First-principles data

- Nb2ZrSrO8 (C2, No. 5), As on the O site (AsO) (site 1 of 4), dopant: As, 12.5%: PBE unit-cell parameter a 7.474 Å, b-axis lattice constant 12.08 Å, unit-cell parameter c 5.149 Å, mean dopant–nearest-neighbour distance 2.408 Å, atomic volume change ΔΩ/Ω0 16.05 %